[HSE] α-Al2O3 [R-3c], Pt on Al's site, charge +2, spin 1/2, about C1 symmetry: net spin on all the Al atoms = 0.00 electrons, net spin on all the O atoms = 0.63 electrons, net spin on all the Pt atoms = 0.37 electrons
[DD-PBE0 on HSE06 geometries] AlN, beryllium atom occupying an aluminum lattice site paired with an yttrium atom occupying an aluminum lattice site (BeAl–YAl), defect charge 0, electron spin 1/2, point symmetry ~C1: net spin on all the Al atoms = 0.01 electrons, net spin on all the Be atoms = -0.01 electrons, net spin on all the N atoms = 0.94 electrons, net spin on all the Y atoms = 0.06 electrons
[DD-PBE0 on HSE06 geometries] HfZrO4 [Pc], Al on Zr's site next to La on Hf's site, polar orthorhombic phase, Hf and Zr in alternate (001) planes, charge -1, spin 1/2, about C1 symmetry (remark: this charge is never the stable one): net spin on all the Al atoms = -0.01 electrons, net spin on all the Hf atoms = -0.02 electrons, net spin on all the La atoms = 0.01 electrons, net spin on all the O atoms = 1.02 electrons, net spin on all the Zr atoms = 0.00 electrons
[DD-PBE0 on HSE06 geometries] C [Fd-3m], Al on C's site next to a vacancy of C, charge 0, spin 1/2, about Cs symmetry: net spin on all the Al atoms = 0.02 electrons, net spin on all the C atoms = 0.98 electrons